We ran DFT-LDA on Mg-doped tetragonal (P42/nmc) HfO2 with Mg on 3.12% of cation sites and compensating vacancies on 1.56% of O sites (coherent with the (111) plane of the polar phase at -3% biaxial strain, in its own most stable orientation, one SQS supercell (Hf31MgO63)) (remark: not checked against measurements; the tetragonal cell is distorted, and is tetragonal only on average) and found that its shortest edge length of the pseudo-cubic unit cell is 5.063 Å, its median of the three pseudocubic lattice parameters is 5.068 Å and its pseudocubic long-axis length is 5.175 Å.
We ran r2SCAN meta-GGA on Si-site Be in 3C-carborundum [F-43m] (net charge -2 e) and found that its separation between the beryllium atom and each of its 4 nearest carbon atoms is 1.90 Å and its Be–C stretching force constant for the 4 nearest C neighbors is 2.4 eV/Å².
We ran G0W0 from r2SCAN + r2SCAN relaxation energies on W in an interstitial position in tetragonal zirconium(IV) silicate [I41/amd] (remark: a lower state may be missing; spin-orbit coupling matters here, and is left out; less sure for a partly filled d or f shell; a charge may not be stable; the host's gap may be too narrow; not converged with the cell's size; not checked against measurements) and found that its (0/-1) charge transition level above the VBM is 5.74 eV and its (-1/-2) charge transition level above the VBM is 5.66 eV.
When GeH4 adsorbed on amorphous Si3N4 with 4.3×10¹⁴ cm⁻² NH2 and 4.3×10¹⁴ cm⁻² NH (1.16 nm² surface unit cell, gas-phase pressure of 10 Pa) is calculated with transition-state theory on r2SCAN+rVV10 (remark: not checked against measurements; one patch of a glass that a learned potential made; the slab has a lower form), the log10 θ_mol,eq (fractional, non-reactive) at 250 °C is -8.0.
When the isolated neutral Cl–Zr diatomic system (lowest-energy state found, with respect to the isolated atoms) is calculated with scalar-relativistic LDA (remark: not checked against measurements), the interaction energy ΔE_int at 1.2 Å is 49.26 eV, the interaction energy ΔE_int at 1.3 Å is 31.13 eV, the interaction energy ΔE_int at 1.4 Å is 18.47 eV, the interaction energy ΔE_int at 1.5 Å is 9.943 eV, the interaction energy ΔE_int at 1.6 Å is 4.150 eV and the interaction energy ΔE_int at 1.8 Å is -2.334 eV.
We ran RPBE at r2SCAN's lattice on Ga-site Si in monoclinic indium gallium zinc oxide [P2/m] (Ga and Zn ordered in rows, charge +1, Cs symmetry, local vibrational mode: the 2nd highest of 4) (remark: its lab check passed, but had no case like this) and found that its harmonic vibrational frequency is 839 cm-1.
We ran r2SCAN with semicore states on a Zn atom (bonded to 5 O at 1.94 to 2.43 Å) in amorphous In-Ga-Zn oxide (In:Ga:Zn = 1:1:2) (defect-free, quenched sample 3) (remark: such values missed their lab check; a learned potential made the glass) and found that its ⁶⁷Zn C_Q is -26.1 MHz.
When CH2NC* → CHNC* + H* on Co(0001) is calculated with optB88-vdW//rev-vdW-DF2 (remark: the same calculation in rev-vdW-DF2 missed its lab check), the E_TS − E_IS, with the adsorbed reactant as initial state is 0.57 eV.
When N in an interstitial position in beta-gallium sesquioxide (spin state with total moment 2 μB for defect charge +1 and 1 μB for defect charge 0, metastable form of the defect at charge +1) is calculated with HISS (remark: this method missed its lab check), the (+1/0) charge transition level above the VBM is 2.69 eV and the (+1/0) charge transition level below the CBM is 2.70 eV.
We ran RPBE//rev-vdW-DF2 on adsorbed CHCCHCCH on Al/Ir-terminated IrAl(110) (remark: the same calculation in rev-vdW-DF2 missed its lab check) and found that its ΔE_form (ref. CH4(g) and H2(g)) is 7.88 eV.
We ran HSE06 on r2SCAN geometries on an O atom (bonded to 2 Ga and 1 Zn; to 3 Ga without the defect; 2.91 Å from the defect) at an O vacancy holding one H (charge +1; as H on metal; the missing O was bonded to 3 Ga; nearest metals Ga at 1.8 Å, Ga at 2.0 Å, Ga at 2.0 Å, Zn at 3.2 Å and Ga at 3.4 Å) in amorphous Ga-Zn oxide (Ga:Zn = 5:1) (remark: such values missed their lab check; a learned potential made the glass; includes a lasting rearrangement of the glass) and found that its C_Q(¹⁷O) is -6.04 MHz.
When interstitial Fe in monoclinic HfO2 [P21/c] (in the lowest form on its migration path) is calculated with r2SCAN meta-GGA (remark: a rival form or path lies close; the supercell may bias an open shell's anisotropy; not checked against measurements), the lowest diagonal component of the elastic dipole tensor in its principal axes, for charge state +3 and a Fermi level at the valence band edge (positive if it swells the crystal) is 2.9 eV, the median eigenvalue of P_ij for q = +3 and E_F = E_v (positive = lattice expansion) is 9.3 eV and the elastic dipole tensor, max. principal value (q = +3, E_F at VBM, > 0 for expansion) is 17.7 eV.